DFT results

Calculations on a surface Zr atom (bonded to 6 O, and to O of the adsorbate; 1.2 Å below the adsorbate-free surface's top heavy atom) beside intact adsorbed Hf(MeCp)2Me(OMe) on hydroxylated monoclinic ZrO2(-111), with 4.5 bridging OH per nm² (coverage 0.75 per nm²) with r2SCAN ΔSCF on r2SCAN+rVV10 geometries (remark: its lab check passed, but had no case like this; less sure for a transition metal in a compound) yield a core-level Zr 3d5/2 binding-energy shift (relative to the substrate's own line) of 0.34 eV, an initial-state part of the Zr 3d5/2 shift (relative to the substrate's own line) of 0.34 eV and a final-state (screening) part of the Zr 3d5/2 shift (relative to the substrate's own line) of 0.00 eV.